With SevenNet-0 (machine-learned potential), we obtain for cubic Pt1 Zn7 [Fm-3m] (+0.5% biaxial strain in the (110) plane) a volume per atom of 14 Å^3/atom.